Computed values

1. Ti8Co2PdSb4 (space group C2): vdW-DF3-opt2 density of states within about 0.4 eV of the Fermi level 0.968 states/eV per atom